DFT results

transition-state theory on r2SCAN+rVV10 run on a-SiO2 (4.1 OH/nm²), reaction O-H* + Ru(EtCp)2 → O-Ru(EtCp)* + EtCpH (Ru(EtCp)2 = bis(ethylcyclopentadienyl)ruthenium) at a full inhibitor layer of (3-aminopropyl)triethoxysilane (bound by APTES + H* → SiC7H18NO2* + C2H6O; 1.4 per nm²), less one molecule per cell,, in-plane cell area 1.45 nm², pressure of the gas 10 Pa (remark: not checked against measurements; one patch of a glass that a learned potential made; the product can fall back, so it assumes a further step that takes 1 s; the slab has a lower form; with estimated vibrations) finished: log10 of the net rate per site in s⁻¹ at 150 °C, ignoring competing reactions = -20.6, log10 of the net rate per site in s⁻¹ at 250 °C, ignoring competing reactions = -16.9, log10 of the net rate per site in s⁻¹ at 350 °C, ignoring competing reactions = -14.2